First-principles data

Q: What does PBEsol give for Si: silicon with 1 C and 3 O added, and 1 Si removed, structure 7a3311?
A: The relative energy (starting structure = 0) is -0.43 eV.